r2SCAN on r2SCAN+rVV10 geometries run on clean (0001) surface of ruthenium, surface Ru atom (bonded to 9 Ru, and to S of the adsorbate; level with the adsorbate-free surface's top heavy atom) beside reacted H2S (split into S (on Ru) and 2 × H (on Ru)), adsorbate coverage of 0.99 per nm² (remark: other products may be lower) finished: Bader charge on Ru in the ground state = 0.06 e, Bader charge on Ru in the core-hole state, including the charge of the hole = -0.24 e
r2SCAN on r2SCAN+rVV10 geometries run on bare RuAl(110), surface Ru atom (bonded to 6 Al and 4 Ru, and to Cl and Mo of the adsorbate; 0.2 Å above the adsorbate-free surface's top heavy atom) beside reacted MoOCl4 (split into Cl3MoO (on Al and Ru) and Cl (on Al and Ru)), coverage 1.00 per nm² (remark: other products may be lower) finished: Bader charge on Ru in the ground state = -1.46 e, Bader charge on Ru in the core-hole state, including the charge of the hole = -1.35 e